Simulation summary

[HSE06 on r2SCAN+rVV10 geometries] polar orthorhombic (Pca21) Hf0.75Zr0.25O2 with La on 12.5% of the cation sites and compensating vacancies on 3.12% of the O sites, cell relaxed to zero stress, single Hf21Zr7La4O62 SQS, all units switched together through Pbcm, oxygen penetrating the cation planes (remark: not checked against measurements; includes an atom's hop to another site): ΔE_sw (switching barrier) = 180.6 meV per formula unit
[rev-vdW-DF2] SiO2(101) (α-cristobalite, 4.9 single silanols/nm²), band of the antisymmetric C-H stretch of CH3 bonded to C (4 modes per cell) at the reacting site after the step O-H* + Hf(MeCp)2Me(OMe) → O-Hf(MeCp)2Me* + MeOH, cell covering 1.6 square nanometres (remark: such values missed their lab check in r2SCAN+rVV10; the product may have lower forms): intensity-weighted band center in the harmonic approximation = 3007 cm^-1